DFT results

Pt₄GeTe₅ (space group R3̄m, rhombohedral), biaxially strained by +2.4% in the (112̄0) plane
functional: r2SCAN+SOC
density of states within about 0.2 eV of the Fermi level: 0.490 states/eV per atom